First-principles data

Formula  Space group  Case  Method  Result
MgAl2O4 spinel  Fd-3m  Se on O's site  DFT (r2SCAN)  shortest Se–O bond length, q = +4 1.84 Å; selenium displacement from the lattice site in the +4 charge state 1.24 Å; shortest Se–Al bond length, q = +1 2.38 Å; selenium displacement from the lattice site in the +1 charge state 0.58 Å
wurtzite BeO  P6$_3$mc  Se$_{O}$  DFT (r2SCAN)  shortest Se–O bond length, q = +6 1.74 Å; selenium displacement from the lattice site in the +6 charge state 1.25 Å; shortest Se–O bond length, q = +4 1.86 Å; selenium displacement from the lattice site in the +4 charge state 0.58 Å; shortest Se–O bond length, q = +3 1.87 Å; selenium displacement from the lattice site in the +3 charge state 0.36 Å